{"formula": "RhAsS", "sg": "P213", "xc": "HSE06 hybrid DFT", "calculated smallest valence-to-conduction band separation at the same k-point [eV]": 2.26, "calculated band gap with SOC [eV]": 1.91, "measured": "RhAsS (phase not stated): band gap = 1.2 eV"}